hydroxyl-covered MgO(111) with a starting bridging OH coverage of 13.1 nm⁻², after ligand exchange of 3.3 OH per nm² for F, 0.92 nm² cell
functional: HSE06//r2SCAN+rVV10
energy of the highest occupied electronic state in the slab's upper half, with the vacuum level at zero: -5.42 eV
LUMO energy of the top half of the slab with respect to the vacuum level: -0.65 eV

hexagonal Ru [P6₃/mmc, no. 194], interstitial S, most stable site, S next to 6 Ru
functional: r2SCAN
S vibrational energy ħω (lowest of three modes, frozen host lattice): 53 meV
S LVM energy (middle of 3 modes, fixed host): 62 meV
highest of the three localised-mode energies of sulfur (frozen host): 62 meV

Ga at the coincidence interface of Mo(110) with N-terminated TiN(111), one solute atom per 0.98 nm², matched at 14:13 surface cells, rotated by 0.8°, TiN strained by 0.2% and -2.7%
functional: r2SCAN
remark: not checked against measurements; an idealized interface, with no sites tried inside the TiN
min E_seg vs. substitutional solute in bulk Mo (E_seg < 0: segregation favored): -0.27 eV

Si(100)-(2×1) slab with one OH at the same end of every dimer in a row and one H at the opposite end, Br atom (bonded to Si of the surface; one of 2 alike) of reacted Br2 (split into 2 × Br (on Si)), coverage 0.85 per nm²
functional: PBEsol ΔSCF on r2SCAN+rVV10 geometries
remark: not checked against measurements; the surface is metastable, as it has a lower form; other products may be lower
Br 3d5/2 core-level shift with respect to Br bound to another Br in gaseous Br₂: -3.54 eV

O interstitial in amorphous In₂O₃, at a site where it rests at charge 0 as a peroxide ion, with O bonded to In at 2.21 Å, In at 2.42 Å, and O bonded to In at 2.25 Å, In at 2.32 Å, In at 2.56 Å
functional: r2SCAN
remark: a learned potential made the glass; not checked against measurements, and a related check on crystals missed; one site in one model
E(0/2−) - E_VBM: 0.19 eV

reaction Rh(EtCp)* → Rh(cyclo[C(CHCH3)CHCHCHCH])* + H* on Rh(100)
functional: rev-vdW-DF2
length of the breaking C-H bond in the transition state: 1.84 Å
magnitude of the imaginary vibrational wavenumber at the saddle point, slab kept rigid: 358 cm^-1
total net Bader charge of the adsorbed species in the TS geometry: 0.15 e
zero-point vibrational energy correction to the forward reaction barrier: -0.21 eV

wurtzite AlN, Ge–B defect pair (Ge_Al–B_Al), charge +1, Cs symmetry, local vibrational mode: the 2nd highest of 2, in a phonon gap
functional: r2SCAN
remark: its lab check passed, but had no case like this
harmonic wavenumber: 596 cm^-1
harmonic wavenumber ν̃ after ¹¹B → ¹⁰B isotope substitution of the defect boron atom: 600 cm^-1

Gd,Ti-codoped polar orthorhombic (Pca2_1) Hf₀.₅Zr₀.₅O₂ with Gd on 6.25% and Ti on 3.12% of the cation sites and compensating vacancies on 1.56% of the O sites, stress-free, one quasi-random Zr15Hf14Gd2TiO63 cell, single domain, axis 1 the long one and 3 along the polarization as counted from fluorite
functional: PBEsol
remark: not checked against measurements
stress-form piezoelectric constant (e31): -1.39 C/m²
stress-form piezoelectric constant (e32): -1.40 C/m²
stress-form piezoelectric constant (e15): -0.16 C/m²
stress-form piezoelectric constant (e24): 0.78 C/m²

fully H-covered 4H-SiC(0001) (one adatom on each surface Si site), C atom (in C6H18HfN3; bonded to 3 H and N; one of 6 alike) of the adsorbed product of the step Si-H* + Hf(NMe2)4 → Si-Hf(NMe2)3* + HNMe2, coverage 1.02 per nm²
functional: PBEsol ΔSCF on r2SCAN+rVV10 geometries
remark: not checked against measurements; the product may have lower forms
C 1s core-level shift (CLS) vs. C bonded to 3 H and N in gas-phase TDMAH, averaged over 8 such atoms: 0.03 eV

InAlP₂:Mg (P-4m2, [Mg] = 6.8×10²⁰ cm⁻³, 6.25% of Al sites), ordered alloy, periodic array of neutral dopants, at the undoped r2SCAN lattice, no spin-orbit coupling
functional: TASK on r2SCAN geometries
remark: the same calculation in HSE06 missed its lab check
hole effective mass from the plasma frequency: 0.667 m₀
bare plasma energy: 1.19 eV

CH₂CHCHCH* + O* → CH₂CHCCH* + OH* on Ir(100)
functional: harmonic transition-state theory on r2SCAN+rVV10//rev-vdW-DF2
remark: the same calculation in rev-vdW-DF2 missed its lab check on barriers
log10 of the site-normalized forward rate constant in s⁻¹ at unit coverages, 200 °C: 0.2
log10 of the site-normalized forward rate constant in s⁻¹ at unit coverages, 300 °C: 2.5
log10 of the site-normalized forward rate constant in s⁻¹ at unit coverages, 400 °C: 4.1
log10 of the reverse rate constant in s⁻¹ at 300 °C, per site at unit coverages: -1.7

a-InZnO (In:Zn = 1:2), Zn atom (neighbours O at 1.92, 1.97, 2.20 and 2.48 Å; H at 1.66 Å; nearest metal Zn at 2.75 Å; 1.66 Å from the defect) at an O vacancy holding one H (charge +1; as H on metal; the missing O was bonded to 5 Zn; nearest metals Zn at 1.9 Å, Zn at 2.0 Å, Zn at 2.1 Å, Zn at 2.4 Å and Zn at 2.5 Å)
functional: r2SCAN
remark: not checked against measurements; a learned potential made the glass; without the cell's charged background, about 0.2 eV higher per unit of positive charge; with the core hole its sign may differ
Zn 1s binding energy shift in the initial-state approximation, relative to the Zn mean in the pristine film: 0.56 eV
ΔE_B(Zn 1s, initial state) with respect to the same site in the defect-free cell: -0.20 eV

tetragonal Mo₅Si₃ [I4/mcm, no. 140], W5Si3-type structure, in tension along [001], other stresses relaxed
functional: PBEsol
remark: past the first instability in r2SCAN
σ_true (tension, ε = 25%): 30.0 GPa
σ_true (tension, ε = 27.5%): 30.4 GPa
σ_true (tension, ε = 30%): 30.8 GPa
σ_true (tension, ε = 32.5%): 31.1 GPa
σ_true (tension, ε = 35%): 31.4 GPa
σ_true (tension, ε = 37.5%): 31.5 GPa

the reaction SiClN(CH3)2* → N(CH3)2* + SiCl* on Si-terminated HfSi(210) (axes b < c < a)
functional: harmonic transition-state theory on rev-vdW-DF2
remark: this method missed its lab check on barriers
log10 of the forward rate constant in s⁻¹ at 200 °C: 4.9
log10 of the forward rate constant in s⁻¹ at 300 °C: 6.5
log10 of the forward rate constant in s⁻¹ at 400 °C: 7.6
log10 of the reverse rate constant in s⁻¹ at 300 °C, per site at unit coverages: 8.9

dissociation of adsorbed SiCl₂I into adsorbed SiClI and Cl on the Co/Si-terminated CoSi₂(110) surface
functional: harmonic transition-state theory on r2SCAN+rVV10//rev-vdW-DF2
remark: the same calculation in rev-vdW-DF2 missed its lab check on barriers
log10 of the forward rate constant in s⁻¹ at 200 °C: 7.5
log10 of the forward rate constant in s⁻¹ at 300 °C: 8.5
log10 of the forward rate constant in s⁻¹ at 400 °C: 9.1
log10 of the reverse rate constant in s⁻¹ at 300 °C, per site at unit coverages: 8.8

zinc blende ZnSe [F-43m, no. 216], Ge substitutional on Zn, charge +2, no free-carrier scattering
functional: PBEsol (partly with r2SCAN force constants) + T-matrix and Boltzmann transport
remark: the same calculation in r2SCAN missed its lab check on dopants that give free carriers; the defect's scattering is probably a little low; the change in the bonds probably reaches beyond the atoms calculated
lattice thermal conductivity κ_L (300 K, 1e17 defects/cm³): 18.2 W m⁻¹ K⁻¹
phonon thermal conductivity at 300 K and a defect density of 1 × 10¹⁸ cm⁻³: 18.1 W m⁻¹ K⁻¹
lattice thermal conductivity κ_l (300 K, 1e19 defects/cm³): 17.8 W m⁻¹ K⁻¹
lattice thermal conductivity (LTC) with 1 × 10^20 defects/cm^3 at T = 300 K: 15.3 W m⁻¹ K⁻¹
lattice thermal conductivity κ_L (300 K, 1e21 defects/cm³): 8.96 W m⁻¹ K⁻¹

amorphous oxide with a metal composition of In:Ga:Zn = 1:4:1, O atom (bonded to 1 In and 2 Ga; 3.68 Å from the defect) at interstitial H (charge -1; as H on metal; nearest metals Ga at 1.6 Å, Zn at 1.8 Å, Ga at 2.8 Å, Ga at 2.9 Å and Ga at 3.0 Å)
functional: HSE06 on r2SCAN geometries
remark: such values missed their lab check; a learned potential made the glass; usually not the lowest form at this charge
¹⁷O NMR quadrupolar coupling parameter C_Q: 5.91 MHz

amorphous In-Ga-Zn oxide (In:Ga:Zn = 2:1:2), O atom (bonded to 1 Ga and 3 Zn at 1.86 to 2.02 Å), defect-free, quenched sample 6
functional: LAK on r2SCAN geometries
remark: such values missed their lab check; a learned potential made the glass
¹⁷O NMR quadrupolar coupling parameter C_Q: 1.20 MHz

XeF2 adsorbed on hydroxylated β-Ga2O3(010), with 5.8 terminal OH and 5.8 bridging OH per nm², coverage 0.73 per nm², reacted: split into Xe (unbound) and 2 × F (on Ga), 2 Xe-F bonds opened
functional: r2SCAN+rVV10
remark: not checked against measurements; other products may be lower
reactive adsorption energy relative to the gas-phase molecule (negative = exothermic): -1.47 eV

rhombohedral Bi₂Se₃ [R-3m, no. 166], interstitial Pt
functional: r2SCAN+rVV10 with HSE06 band edges
remark: a lower state may be missing; a further charge may be stable; this method missed its lab check
q_min (lowest stable charge state): 0.00 e

rock-salt CaO with 4 Mg for Ca in 16 formula units, one quasi-random cell, stress-free, space group Cm, pseudocubic axes a ≤ b ≤ c
functional: PBEsol on r2SCAN+rVV10 geometries
remark: not checked against measurements
average Born effective charge of Ca along the a axis: 2.35 e
site-averaged b-axis Born effective charge of calcium: 2.35 e
site-averaged BEC of Ca along c: 2.36 e
average Born effective charge of Mg along the a axis: 2.11 e
site-averaged b-axis Born effective charge of magnesium: 2.11 e
site-averaged BEC of Mg along c: 2.08 e

corundum (Al₂O₃), W substitutional on Al, net spin 0 μB at charge +3 and 1 μB at charge +2
functional: r2SCAN
remark: a lower state was found; this method missed its lab check
E(3+/2+) - E_VBM: 1.69 eV
E_CBM - E(3+/2+): 5.46 eV

bare Mo(110), O atom (bonded to C, and to 2 Mo of the surface) of intact adsorbed COS, coverage 0.89 per nm²
functional: r2SCAN on r2SCAN+rVV10 geometries
remark: partly dissociated, with a bond stretched by over 18%; at best metastable, as a reacted form is lower
net Bader charge of the oxygen atom in the ground state: -1.15 e
net Bader charge of the core-ionized oxygen atom, core-hole charge included: -0.76 e
Bader electrons gained by the adsorbate upon core-hole creation (overestimates the charge transfer): 0.77

Si₃Ge:Pb (P-4m2, [Pb] = 3.8×10²⁰ cm⁻³, 1.04% of Si sites), ordered alloy, periodic array of neutral dopants, site beside 2 Si and 2 Ge, at the undoped r2SCAN lattice, site symmetry mm2, no spin-orbit coupling
functional: r2SCAN
remark: not checked against measurements; another form is close in energy, and other methods may prefer it
conduction band velocity normalized to the undoped band's at the level one electron per dopant would reach (corrected for the dopant array's band folding): 0.99
fraction of spectral weight remaining in the unfolded conduction band at the one-electron-per-dopant filling level: 98 %
Pb-projected weight of the conduction band at the E_F expected for one electron per dopant: 0.7 %
pre-doping CB weight on the replaced atom at E_F for 1 e⁻ per dopant: 0.7 %

SiH₃Cl* dissociating into SiH₃* and Cl* on Ru/Si-terminated RuSi (CsCl type) (110) precovered with 6.2 CO per square nanometre, 0.97 nm² cell
functional: optB88-vdW//rev-vdW-DF2
remark: the same calculation in rev-vdW-DF2 missed its lab check on clean surfaces' barriers; it may split as it lands
E_a from the adsorbed reactant: 0.79 eV

wurtzite ZnO(0001) capacitor with shorted RuAl(110) electrodes, 8 cation planes thick, CsCl-type RuAl strained to fit the film, abrupt single-domain model
functional: RPBE on r2SCAN+rVV10 geometries
remark: the same calculation in r2SCAN+rVV10 missed its lab check; the electrode is strained by up to 6.2%; an electrode reconstructed; carriers spilled into the film in r2SCAN+rVV10, so barriers and fields reflect a pinned band edge, not the interface; includes any change in the interface's bonding
change in the interfacial barrier E_C − E_F on ferroelectric switching (P away from minus toward the electrode): -1.09 eV

MoF₆(a) → MoF₅(a) + F(a) on Si-terminated t-MoSi₂(112) predosed to a coverage of 7.3 H atoms/nm², 1.24 nm² cell
functional: harmonic transition-state theory on r2SCAN+rVV10//rev-vdW-DF2
remark: the same calculation in rev-vdW-DF2 missed its lab check on clean surfaces' barriers; the layer rearranges into a higher form than its reference, and a lower one may exist; a ligand has nearly left the adsorbed molecule; the surface itself rearranges; the saddle is mainly another motion than the bond's breaking; may be too fast, as any rise to the separated fragments isn't counted
log10 of the forward rate constant in s⁻¹ at 200 °C: 7.5
log10 of the forward rate constant in s⁻¹ at 300 °C: 8.4
log10 of the forward rate constant in s⁻¹ at 400 °C: 9.0

(110) MgF₂, reaction Mg(Me2amd)* + F* + H(Me2amd)(g) → Mg(Me2amd)2* + HF(g) (Me2amd = N,N'-dimethylacetamidinate) at a top Mg atom (originally bonded to 5 F), 1.58 nm² cell
functional: ωB97M-V//r2SCAN+rVV10
remark: not checked against measurements; a state may be metastable; crowded by its periodic images
energy of reaction for ligand uptake: 1.72 eV

a-HfO₂ dosed with 7.5 HBr per nm², starting from the bare surface, recoil ejection of Br from the surface, kick along the outward normal to the Br atom, which has no covalent bonds to the surface and lies 2.23 Å below the highest atom, 1.19 nm² cell at 0 K
functional: PBEsol on r2SCAN geometries
remark: not checked against measurements; it's an ion on the surface but leaves neutral, so this includes moving an electron; a learned potential made the glass
neutral Br removal energy at frozen geometry: 5.03 eV

Hf(NH₃)Br₂* → Hf(HBr)(NH₂)Br* on Hf/N-terminated HfN(100)
functional: optB88-vdW//rev-vdW-DF2
remark: this method puts whole depositions too far uphill
reaction energy relative to isolated adsorbed species, without coadsorbate interactions: 1.43 eV

a free-standing (100) film of 6 cation layers cut from β (C2/m) Ga2O3, indexed on a 12.2 × 3.0 × 5.8 Å cell, 2×1 cell, bare, doped with 1 Si for Ga and 1 N for O per 35 Å² cell, dopants in the outermost cation layer
functional: r2SCAN on r2SCAN+rVV10 geometries
remark: the same calculation in r2SCAN+rVV10 missed its lab check
segregation energy relative to the film center (negative = favorable): 0.152 eV per Si

hydroxylated m-ZrO₂(001) slab carrying 7.5 bridging OH groups per square nanometre, reaction O-H* + SiH3(NiPr2) → O-SiH3* + HNiPr2 (first ligand exchange), 1.07 nm² cell
functional: r2SCAN+rVV10
pre-reaction HOMO level of the slab relative to E_vac: -7.09 eV
vacuum-aligned lowest empty level of the slab before the surface reaction: -2.70 eV